According to r2SCAN+U, tetragonal Br<sub>2</sub>FInV in P4/mmm has a CBM effective mass of 0.25 m_0.

At the r2SCAN level, AcHSe in P63/mmc shows a CBM effective mass of 0.37 m_0.

At the r2SCAN level, trigonal As<sub>2</sub>F<sub>9</sub>Tl<sub>3</sub> in P-3m1 shows a CBM effective mass of 0.94 m_0.

At the r2SCAN level, monoclinic CoNaNbSe<sub>3</sub> in P2<sub>1</sub>/m shows a CBM effective mass of 0.66 m_0.